Pt in place of one Ni atom 3.8 Å below the Si-terminated NiSi2(111) surface | r²SCAN+rVV10 on rescaled rev-vdW-DF2 geometries (remark: the same calculation in rev-vdW-DF2 missed its lab check on pure metals) | ΔE for host + Pt(s) → host with Pt replacing one Ni + Ni(s, ferromagnetic) 0.03 eV
substitutional Cl on the Si site 3.5 Å below the Ni-terminated δ-Ni₂Si(100) surface, axes b < a < c | r²SCAN+rVV10 on rescaled rev-vdW-DF2 geometries (remark: the same calculation in rev-vdW-DF2 missed its lab check on pure metals; the clean slab may be magnetic; metastable, as a structure with a displaced host atom lies lower) | substitutional formation energy E_f (μ_Cl from gaseous HCl minus 1/2 H₂, μ_Si from bulk solid Si) 4.29 eV
one antimony atom incorporated in MnP-type RhSi at the silicon lattice site 1.4 Å below the (011) surface terminated by silicon, axes b < a < c, Sb relaxes off the site | BEEF-vdW on rescaled rev-vdW-DF2 geometries (remark: the same calculation in rev-vdW-DF2 missed its lab check on pure metals) | ΔE_sub (Sb from SbH₃(g) − 3/2 H₂(g), Si to Si(s)) -0.56 eV | segregation energy relative to the equivalent site 4.2 Å below the surface (negative if this site is favored) -0.62 eV
(112) slab of tetragonal WSi₂ with one Hf atom substituted at the W site 5.1 Å below its Si-terminated surface | rev-vdW-DF2 (remark: this method missed its lab check on pure metals) | substitutional energy of Hf at the W site (μ_Hf and μ_W from the pure solids) 0.28 eV
Al/Ru-terminated RuAl(110) with one Ru atom in the outermost plane replaced by Si | RPBE on rescaled rev-vdW-DF2 geometries (remark: the same calculation in rev-vdW-DF2 missed its lab check on pure metals) | substitutional energy of Si at the Ru site (μ_Si and μ_Ru from the pure solids) -0.62 eV | segregation energy relative to the equivalent site 4.2 Å below the surface (negative if this site is favored) -1.37 eV
Ru substituting for one Ta atom at a depth of 1.2 Å in Si-terminated TaSi₂(101̄2) | RPBE on rescaled rev-vdW-DF2 geometries (remark: the same calculation in rev-vdW-DF2 missed its lab check on pure metals) | substitutional energy of Ru at the Ta site (μ_Ru and μ_Ta from the pure solids) 0.02 eV | segregation energy relative to the equivalent site 4.2 Å below the surface (negative if this site is favored) -0.62 eV
Cl in place of one Rh atom 2.3 Å below the Al/Rh-terminated RhAl(110) surface | r²SCAN+rVV10 on rescaled rev-vdW-DF2 geometries (remark: the same calculation in rev-vdW-DF2 missed its lab check on pure metals; metastable, as the impurity lies over 1 eV lower away from the site) | substitutional formation energy E_f (μ_Cl from gaseous HCl minus 1/2 H₂, μ_Rh from bulk solid Rh) 4.90 eV | segregation energy relative to the equivalent site 4.3 Å below the surface (negative if this site is favored) -1.07 eV
Mn in place of one Cu atom 3.7 Å below the Cu(110) surface | RPBE on rescaled rev-vdW-DF2 geometries (remark: the same calculation in rev-vdW-DF2 missed its lab check on pure metals) | energy of substituting a free manganese atom for copper, with the removed atom going to solid copper -2.90 eV
single bromine atom substituted into the tungsten lattice 3.1 Å beneath the (100) face | BEEF-vdW on rescaled rev-vdW-DF2 geometries (remark: the same calculation in rev-vdW-DF2 missed its lab check on pure metals) | substitutional formation energy E_f (μ_Br from gaseous HBr minus 1/2 H₂, μ_W from bulk solid W) 5.14 eV
single tantalum atom substituted into the rhodium lattice 2.2 Å beneath the (111) face | BEEF-vdW on rescaled rev-vdW-DF2 geometries (remark: the same calculation in rev-vdW-DF2 missed its lab check on pure metals) | substitutional energy of Ta at the Rh site (μ_Ta and μ_Rh from the pure solids) -2.62 eV | segregation energy relative to the equivalent site 4.3 Å below the surface (negative if this site is favored) -0.55 eV
Ge in place of one Al atom 2.1 Å below the Al/Co-terminated CoAl(110) surface | BEEF-vdW on rescaled rev-vdW-DF2 geometries (remark: the same calculation in rev-vdW-DF2 missed its lab check on pure metals) | substitutional energy of Ge at the Al site (μ_Ge and μ_Al from the pure solids) 0.70 eV | segregation energy relative to the equivalent site 4.1 Å below the surface (negative if this site is favored) -0.22 eV
F in place of one N atom 4.3 Å below the TiN(100) surface | RPBE on rescaled rev-vdW-DF2 geometries (remark: the same calculation in rev-vdW-DF2 missed its lab check on pure metals) | substitution energy (F taken from gaseous HF minus ½ H2, N returned to gaseous NH3 minus 3/2 H2) 1.44 eV
I in place of one Si atom 4.4 Å below the Co/Si-terminated CoSi(100) surface | rev-vdW-DF2 (remark: this method missed its lab check on pure metals; the clean slab may be magnetic) | substitutional formation energy E_f (μ_I from gaseous HI minus 1/2 H₂, μ_Si from bulk solid Si) 5.24 eV
one Ni-for-Si substitution 1.9 Å deep in PtSi(011) with Si termination, axes b < a < c | r²SCAN+rVV10 on rescaled rev-vdW-DF2 geometries (remark: the same calculation in rev-vdW-DF2 missed its lab check on pure metals; metastable, as a structure with a displaced host atom lies lower) | substitutional formation energy referenced to ferromagnetic solid Ni and to solid Si 1.11 eV | segregation energy relative to the equivalent site 5.1 Å below the surface (negative if this site is favored) 0.10 eV
Mg in place of one Si atom 2.5 Å below the Ni/Si-terminated NiSi(111) surface, axes b < a < c | BEEF-vdW on rescaled rev-vdW-DF2 geometries (remark: the same calculation in rev-vdW-DF2 missed its lab check on pure metals) | substitutional energy of Mg at the Si site (μ_Mg and μ_Si from the pure solids) 0.60 eV | segregation energy relative to the equivalent site 4.9 Å below the surface (negative if this site is favored) 0.04 eV
Ga in place of one Mo atom 4.4 Å below the Mo(110) surface | RPBE on rescaled rev-vdW-DF2 geometries (remark: the same calculation in rev-vdW-DF2 missed its lab check on pure metals) | ΔE_sub (Ga from GaH₃(g) − 3/2 H₂(g), Mo to Mo(s)) -1.21 eV
Ru in place of one Si atom 2.5 Å below the Si-terminated tetragonal MoSi2(112) surface | RPBE on rescaled rev-vdW-DF2 geometries (remark: the same calculation in rev-vdW-DF2 missed its lab check on pure metals) | substitutional energy of Ru at the Si site (μ_Ru and μ_Si from the pure solids) 1.97 eV | segregation energy relative to the equivalent site 4.4 Å below the surface (negative if this site is favored) -0.45 eV
O in place of one Mo atom 1.5 Å below the Si-terminated Mo3Si(110) surface, O relaxes off the site | BEEF-vdW on rescaled rev-vdW-DF2 geometries (remark: the same calculation in rev-vdW-DF2 missed its lab check on pure metals; metastable, as the impurity lies lower away from the site) | incorporation energy of O in place of Mo (vs. gaseous H₂O less H₂ for O, crystalline Mo for the removed atom) 1.93 eV | segregation energy relative to the equivalent site 4.1 Å below the surface (negative if this site is favored) -1.07 eV
Ge substituting for one Si atom at a depth of 2.8 Å in Si/Ti-terminated C54-TiSi₂(131), axes a < b < c | RPBE on rescaled rev-vdW-DF2 geometries (remark: the same calculation in rev-vdW-DF2 missed its lab check on pure metals) | substitutional energy of Ge at the Si site (μ_Ge and μ_Si from the pure solids) 0.39 eV | segregation energy relative to the equivalent site 4.6 Å below the surface (negative if this site is favored) 0.06 eV
Sc substituting for one Co atom at a depth of 0.7 Å in Si-terminated CoSi₂(111), Sc relaxes off the site | r²SCAN+rVV10 on rescaled rev-vdW-DF2 geometries (remark: the same calculation in rev-vdW-DF2 missed its lab check on pure metals; the thin clean slab is slightly more stable with its upper planes slid; metastable, as a structure with a displaced host atom lies lower) | ΔE for host + Sc(s) → host with Sc replacing one Co + Co(s, ferromagnetic) 0.59 eV
N substituting for one Si atom at a depth of 5.0 Å in Si/Ti-terminated TiSi(210), axes b < c < a | RPBE on rescaled rev-vdW-DF2 geometries (remark: the same calculation in rev-vdW-DF2 missed its lab check on pure metals) | ΔE_sub (N from NH₃(g) − 3/2 H₂(g), Si to Si(s)) 1.82 eV
iridium in place of an tungsten atom in amorphous W₃₆Si₁₄N₅₀, mean over sites | r²SCAN (remark: not checked against measurements; a learned potential made the glass; the glass settled further at some sites) | substitutional defect formation energy (bulk Ir and bulk W reservoirs) 0.22 eV
substitutional Si at the Ni site 2.1 Å below the Al/Ni-terminated NiAl(110) surface | r²SCAN+rVV10 on rescaled rev-vdW-DF2 geometries (remark: the same calculation in rev-vdW-DF2 missed its lab check on pure metals) | ΔE for host + Si(s) → host with Si replacing one Ni + Ni(s, ferromagnetic) 1.63 eV | segregation energy relative to the equivalent site 4.2 Å below the surface (negative if this site is favored) -0.59 eV
single magnesium atom substituted into the ruthenium lattice 2.1 Å beneath the (0001) face | RPBE on rescaled rev-vdW-DF2 geometries (remark: the same calculation in rev-vdW-DF2 missed its lab check on pure metals) | substitutional energy of Mg at the Ru site (μ_Mg and μ_Ru from the pure solids) 0.51 eV | segregation energy relative to the equivalent site 4.2 Å below the surface (negative if this site is favored) -0.10 eV
P in place of one Ir atom 0.8 Å below the Si-terminated IrSi(011) surface, axes b < a < c, P relaxes off the site | rev-vdW-DF2 (remark: this method missed its lab check on pure metals; metastable, as the impurity lies lower away from the site) | ΔE_sub (P from PH₃(g) − 3/2 H₂(g), Ir to Ir(s)) 0.67 eV
single chlorine atom substituted into the titanium lattice 4.5 Å beneath the (0001) face, Cl relaxes off the site | r²SCAN+rVV10 on rescaled rev-vdW-DF2 geometries (remark: the same calculation in rev-vdW-DF2 missed its lab check on pure metals; magnetic, but relaxed without spin; a whole plane shifted sideways, so it may depend on the slab's size) | substitutional formation energy E_f (μ_Cl from gaseous HCl minus 1/2 H₂, μ_Ti from bulk solid Ti) 1.08 eV
single fluorine atom substituted into the iridium lattice 4.4 Å beneath the (111) face | RPBE on rescaled rev-vdW-DF2 geometries (remark: the same calculation in rev-vdW-DF2 missed its lab check on pure metals) | substitutional formation energy E_f (μ_F from gaseous HF minus 1/2 H₂, μ_Ir from bulk solid Ir) 4.83 eV
potassium in place of an tungsten atom in amorphous WN, mean over sites | RPBE on r²SCAN geometries (remark: not checked against measurements; a learned potential made the glass) | substitutional defect formation energy (bulk K and bulk W reservoirs) 2.45 eV
C in place of one Al atom 2.7 Å below the Al-terminated γ-TiAl(110) surface, indices of the four-atom cell, C relaxes off the site | r²SCAN+rVV10 on rescaled rev-vdW-DF2 geometries (remark: the same calculation in rev-vdW-DF2 missed its lab check on pure metals; the slab may have a lower magnetic state; metastable, as a structure with a displaced host atom lies over 1 eV lower) | substitutional incorporation energy (C supplied by gaseous CH₄ minus 2 H₂, displaced Al going to crystalline Al) 3.29 eV | segregation energy relative to the equivalent site 5.5 Å below the surface (negative if this site is favored) -0.15 eV
vanadium in place of an tantalum atom in amorphous Ta₄N₅, mean over sites | r²SCAN (remark: not checked against measurements; a learned potential made the glass) | substitutional defect formation energy (bulk V and bulk Ta reservoirs) 0.00 eV
one C-for-Si substitution 0.4 Å deep in ZrSi₂(021) with Si termination, axes c < a < b, C relaxes off the site | r²SCAN+rVV10 on rescaled rev-vdW-DF2 geometries (remark: the same calculation in rev-vdW-DF2 missed its lab check on pure metals; metastable, as the impurity lies lower away from the site) | substitutional incorporation energy (C supplied by gaseous CH₄ minus 2 H₂, displaced Si going to crystalline Si) 3.44 eV | segregation energy relative to the equivalent site 5.3 Å below the surface (negative if this site is favored) -1.09 eV
O substituting for one Al atom at a depth of 2.3 Å in Al-terminated θ-CuAl₂(001), O relaxes off the site | BEEF-vdW on rescaled rev-vdW-DF2 geometries (remark: the same calculation in rev-vdW-DF2 missed its lab check on pure metals; metastable, as the impurity lies lower away from the site) | incorporation energy of O in place of Al (vs. gaseous H₂O less H₂ for O, crystalline Al for the removed atom) -0.34 eV | segregation energy relative to the equivalent site 4.7 Å below the surface (negative if this site is favored) 0.11 eV